Simulation summary

[rev-vdW-DF2//r²SCAN+rVV10] Cu (111), bare, reaction HfCp2Me2 → HfC11H13* + CH3* (HfCp2Me2 = bis(cyclopentadienyl)dimethylhafnium) at a full inhibitor layer of butanethiol (bound by BuSH → C4H9S* + ½ H2; 6.1 per nm²), less one molecule per cell,, 1.48 nm² cell (remark: not checked against measurements; a surface atom is drawn up, over an unknown barrier; from a constrained structure, not a true saddle; the inhibitors move aside, over an unknown barrier): TS energy relative to separated reactants = 4.99 eV, activation energy Ea referenced to the adsorbed state = 5.49 eV, ΔE‡ shift of the TS level by the inhibitor (inhibited − uninhibited, best site on each) = 4.93 eV
[optB88-vdW//r²SCAN+rVV10] amorphous HfO2 with 6.7 OH per nm², reaction O-[C5H10F3Si]* + Hf(NMe2)4 → O-Hf(NMe2)3* + [C5H10F3Si]NMe2 (Hf(NMe2)4 = tetrakis(dimethylamido)hafnium) at a full inhibitor layer of (dimethylamino)dimethyl(3,3,3-trifluoropropyl)silane (bound by SiMe2(C2H4CF3)(NMe2) + H* → SiC5H10F3* + C2H7N; 1.7 per nm²), less one molecule per cell,, 1.19 nm² cell (remark: not checked against measurements; one patch of a glass that a learned potential made): E(adsorbed products) − E(separated reactants) = -1.53 eV
[transition-state theory on rev-vdW-DF2//r²SCAN+rVV10] TiN(111) covered by a complete O layer continuing the N sublattice, with H on one third of the O atoms, bis(acetylacetonato)dioxomolybdenum adsorbed, 1.62 nm² cell (remark: not checked against measurements; includes a rearrangement of the surface): molecular desorption activation energy from the local Arrhenius slope at 250 °C = 1.25 eV, common logarithm of k_des in s⁻¹ for the molecularly adsorbed species leaving intact at 150 °C = 5.6, common logarithm of k_des in s⁻¹ for the molecularly adsorbed species leaving intact at 250 °C = 8.5, common logarithm of k_des in s⁻¹ for the molecularly adsorbed species leaving intact at 350 °C = 10.4, common logarithm of k_des in s⁻¹ for the molecularly adsorbed species leaving intact at 450 °C = 11.8
[transition-state theory on ωB97M-V//r²SCAN+rVV10] non-crystalline Al2O3 with 7.2 OH nm⁻², on which O-H* + MoOF4 → O-MoOF3* + HF has taken place, H2 adsorbed, 1.11 nm² cell (remark: not checked against measurements; one patch of a glass that a learned potential made; the slab has a lower form): common logarithm of k_des in s⁻¹ for the molecularly adsorbed species leaving intact at 150 °C = 12.9, common logarithm of k_des in s⁻¹ for the molecularly adsorbed species leaving intact at 250 °C = 13.0, common logarithm of k_des in s⁻¹ for the molecularly adsorbed species leaving intact at 350 °C = 13.0, common logarithm of k_des in s⁻¹ for the molecularly adsorbed species leaving intact at 450 °C = 13.0
[transition-state theory on optB88-vdW//r²SCAN+rVV10] W (110), bare, reaction HfCl4 → HfCl3* + Cl* at a full inhibitor layer of butanethiol (bound by BuSH → C4H9S* + ½ H2; 6.1 per nm²), 1.48 nm² cell, gas at 10 Pa (remark: not checked against measurements; from a constrained structure, not a true saddle; the top may be a constrained point on the way into the layer; with estimated vibrations): Arrhenius activation energy Ea with the adsorbed state as initial state, T = 250 °C = 4.03 eV, log10 of the forward rate constant from the adsorbed state (s⁻¹) at 250 °C = -27.2, base-10 logarithm of the reactive sticking coefficient, 250 °C = -40.6
[r²SCAN+rVV10] amorphous SiO2 with 4.1 OH per nm², reaction O-H* + MoCl5 → O-MoCl4* + HCl at a full inhibitor layer of benzoic acid (bound by PhCOOH + OH* → C7H5O2* + H2O; 3.4 per nm²), 1.45 nm² cell (remark: one patch of a glass that a learned potential made; the slab has a lower form): Bader atomic charge of the O atom taking part in the reaction, at the transition state = -1.43 e, Bader atomic charge of the H atom taking part in the reaction, at the transition state = 0.57 e, Bader atomic charge of the Mo atom taking part in the reaction, at the transition state = 2.08 e, Bader atomic charge of the Cl atom taking part in the reaction, at the transition state = -0.59 e
[transition-state theory on rev-vdW-DF2//r²SCAN+rVV10] Mo (110), bare, reaction MoO2Cl2 → MoO2Cl* + Cl* at a full inhibitor layer of pinacolborane (bound by HBpin → BC6H12O2* + ½ H2; 2.6 per nm²), 1.54 nm² cell, gas at 10 Pa (remark: not checked against measurements; from a constrained structure, not a true saddle; its electronic state is in doubt; other bonds change too; the adsorbed precursor is ionized, so this holds only at about one per cell; the top may be a constrained point on the way into the layer; with estimated vibrations): log10 of the net turnover frequency in s⁻¹ at 250 °C, neglecting competing reactions = -7.4, log10 of the net turnover frequency in s⁻¹ at 400 °C, neglecting competing reactions = -5.8, log10 of the net turnover frequency in s⁻¹ at 550 °C, neglecting competing reactions = -4.8
[transition-state theory on r²SCAN+rVV10] bare Ru(0001), reaction C6H18NSi2* + H2 → SiMe3(NHSiMe3) + H* at a full inhibitor layer of hexamethyldisilazane (bound by SiMe3(NHSiMe3) → Si2C6H18N* + ½ H2; 1.9 per nm²), 1.57 nm² cell, gas at 10 Pa (remark: this method missed its lab check on layers' densities and losses; a barrierless path may exist; a higher saddle may lie on the way; the loss may only thin the layer): log10 of the net turnover frequency in s⁻¹ at 150 °C, neglecting competing reactions = -3.2, log10 of the net turnover frequency in s⁻¹ at 250 °C, neglecting competing reactions = 0.4, log10 of the net turnover frequency in s⁻¹ at 350 °C, neglecting competing reactions = 2.1, log10 of the net turnover frequency in s⁻¹ at 450 °C, neglecting competing reactions = 2.5